Simulation summary

| formula | space group | system | functional | remark | surface energy [J m⁻²] | measured |
|---|---|---|---|---|---|---|
| rhombohedral ordered ZnS₀.₆Se₀.₄(11-20) surface | R3m | 3.9 Å thick film | SevenNet-0 (machine-learned potential) | - | 0.28 | - |
| cubic NiMoSi(110) surface | F-43m | 7.9 Å thick film | r²SCAN | doubtful: it includes the strain energy of another functional's geometry | 2.00 | - |
| rock-salt MgSe | Fm-3m | (110) surface, 3.9 Å film | GGA-PBE | - | 0.47 | - |
| monoclinic Mo₆C₅(110) surface | C2/m | 13.2 Å thick film | PET-OMAD-S (machine-learned potential) | - | 2.15 | - |
| cubic Cu₃Co(111) surface | Pm-3m | 6.1 Å thick film | revPBE | doubtful: it includes the strain energy of another functional's geometry | 1.65 | - |
| orthorhombic PtSi | Pnma | (010) surface, 5.4 Å film | optB88-vdW | doubtful: it includes the strain energy of another functional's geometry | 1.62 | - |
| orthorhombic hafnium disilicide(100) surface | Fddd | 5.0 Å thick film | PET-MAD-S 1.6 (machine-learned potential) | - | 2.01 | - |
| In2S3 | R-3c | (0001) surface, 8.8 Å film | GGA-PBEsol | - | 0.10 | - |
| zircon-type lutetium vanadate(110) surface | I4₁/amd | 10.0 Å thick film | r²SCAN | - | 0.96 | - |
| HfTi2N3 | P-3m1 | (10-10) surface, 10.7 Å film | PET-MAD-S 1.6 (machine-learned potential) | - | 2.80 | - |
| orthorhombic silicon(IV) oxide(110) surface | C222₁ | 8.8 Å thick film | GGA-PBE | - | 1.55 | SiO2 (amorphous, fused silica): mean surface energy 0.3 J/m² (approximate, solid-vapour) |
| tetragonal ordered PbS₀.₅Se₀.₅(110) surface | P4mm | 15.3 Å thick film | r²SCAN | - | 0.24 | - |